Computed values

[RPBE] diffusion of the interstitial H along the coincidence interface of B20 CoSi(001) with Ti-terminated TiN(111), matched at 6:15 surface cells, rotated by 0°, TiN strained by 1.5% and -2.4% (remark: the same calculation in r2SCAN missed its lab check; an idealized interface; not relaxed in its magnetic state; the interface was relaxed in a higher electronic state): defect segregation energy with respect to bulk CoSi (negative = bound) = -1.08 eV